Simulation summary

| compound | case | theory | remark | result |
|---|---|---|---|---|
| gas-phase reaction WOBr4 → WBr4 + O | - | ωB97M(2)//PBE0-D3(BJ) | not checked against measurements | bond dissociation enthalpy at 298 K 588.9 kJ/mol |
| clean Si0.5Ge0.5(001)-2×1, strained to the lattice of Si (−2.0%) | reaction P (adatom) + Si (top layer) → P (top layer) + Si (adatom) (an adatom's exchange into the top layer), 2.36 nm² cell | HSE06-D3(BJ)//r2SCAN+rVV10 | not checked against measurements; one random arrangement of the alloy | reaction energy 0.27 eV; reaction energy (to the product, at the best site found) 0.04 eV |
| amorphous In-Ga-Zn oxide (In:Ga:Zn = 5:1:3) | O atom (bonded to 2 In and 2 Zn; 3.16 Å from the defect) at an O vacancy holding one H (charge +1; as H on metal; the missing O was bonded to 3 In and 1 Zn; nearest metals In at 1.9 Å, In at 2.5 Å, In at 2.5 Å, Zn at 2.6 Å and In at 3.3 Å) | HSE06 on r2SCAN geometries | such values missed their lab check; a learned potential made the glass; includes a lasting rearrangement of the glass | quadrupole coupling C_Q of ¹⁷O -1.98 MHz |
| m-ZrO2 (space group P21/c) with substitutional Ta at 12.5% of cation sites and N at 6.25% of anion sites | relaxed lattice parameters and positions (zero stress), one Zr28Ta4O60N4 SQS, no configurational averaging | r2SCAN+rVV10 | - | mean Bader charge of Ta 2.93 e; mean Bader charge of Zr 2.67 e; mean Bader charge of O -1.33 e; mean Bader charge of N -1.64 e |
| bare Si(100), with buckled dimers (p(2×2)) | band of the rock of CH3 bonded to Si (mixed with the antisymmetric Si-C stretch of CH3 bonded to Si; the 3rd highest in wavenumber of 3 such; 2 modes per cell) at the reacting site after the step SiMe3(NMe2) → SiMe3* + NMe2*, 1.2 nm² cell | DFT-PBEsol | not checked against measurements; the product may have lower forms; rough, from few k-points | infrared intensity (per cell, summed over both in-plane directions) 17 km/mol |
| pseudomorphic Re on single-layer WS2 | 3 ML | r2SCAN+rVV10 | - | work function 4.52 eV; shortest distance from the first layer to substrate S 2.37 Å; Bader charge per atom of the first layer 0.02 e; magnitude of the top layer's Hirshfeld spin moment per atom 0.00 μB; top layer's d-band centre relative to the Fermi level -0.68 eV |
| O vacancy with one extra N atom near the interface between (001)-oriented bixbyite In2O3 and an amorphous Al2O3 overlayer | 7.3 Å from interface 1, on the bixbyite In2O3 side | DFT-HSE06 | one site in one model | net spin moment (charge state 0) 1 μB; length of the N atom's shortest bond, to In (charge state 0) 2.126 Å; intrinsic atomic orbital (IAO) charge of the N atom (charge state 0) -0.69 e; largest Hirshfeld spin of one atom, on N (charge state 0) 0.74 μB |
| c-[C(CHC)CHCHCHCH]* → CHCHCHC(CH)CHC* on Rh(111) | - | optB88-vdW//rev-vdW-DF2 | the same calculation in rev-vdW-DF2 missed its lab check | activation barrier from the adsorbed reactant 1.26 eV |